Simulation summary

Q: What does r²SCAN+D3(BJ) give for TiSn2Se6 (space group #12)?
A: The formation energy is -0.68 eV/atom.

Task: estimate the DFT (r2SCAN) result for a neutral Pd vacancy (site 1 of 5) in ScPd14Ag (space group P4/mmm) (32-atom cell, from the pure elements).
Answer: formation energy 1.52 eV

Task: estimate the DFT (PBEsol) result for tin-site gallium (Ga_Sn) in AuCu4Sn (space group #216) (substitution level 1/4).
Answer: density of states within about 0.4 eV of the Fermi level 0.370 states/eV per atom

Task: estimate the HSEsol result for a (010)-oriented Cs2CaClI3 surface (space group #71) (6.0 Å thin film).
Answer: ionization potential 6.48 eV

Q: What does TM give for Pt5Al3 (space group #55)?
A: The density of states within about 0.4 eV of the Fermi level is 0.292 states/eV per atom.

Task: estimate the r²SCAN+SOC result for neutral antisite titanium on the palladium sublattice (Ti_Pd) in TiPdZnAl (space group #216) (32-atom cell, chemical potentials of the pure elements).
Answer: formation energy 1.11 eV

Q: What does hybrid DFT (HSE06) give for a (010)-oriented Ca3Co4Ga2 surface (space group #12) (4.1 Å thin film)?
A: The magnetic moment is 0.72 μB/atom.

Task: estimate the DFT (r2SCAN) result for the (010) surface of RhCoCuAl3 (space group Amm2) (4.1 Å film).
Answer: work function 4.77 eV

Q: What does HSE12s give for PtPd3In4 (space group #146)?
A: The density of states within about 0.4 eV of the Fermi level is 0.235 states/eV per atom.

Q: What does DFT (PBEsol) give for a (010)-oriented TeSe surface (space group #19) (16.4 Å thin film)?
A: The mean distance to the nearest neighbour is 2.604 Å, the distance between the film's outermost nuclei is 14.30 Å and the shortest distance between two atoms is 2.492 Å.

Task: estimate the HISS result for OsBiSe (space group #14).
Answer: theoretical smallest direct gap 1.794 eV

Q: What does mBEEF give for the neutral copper interstitial (Cu_i) in Ga2Al4N3P3 (space group #156) (simulation box of 48 atoms)?
A: The theoretical gap between filled and empty levels is 0.000 eV.